Computed values

Formula  Symmetry  Case  Method  Remark  Binding energy (positive if they attract) (Al_Hf(0) + Ca_Hf(0) → Al_Hf–Ca_Hf(0)) [eV]
monoclinic HfO2  P21/c  Al on Hf's site next to Ca on Hf's site  PBE0  the host may rearrange around Al_Hf–Ca_Hf(0); the host may rearrange around Ca_Hf(0)  1.18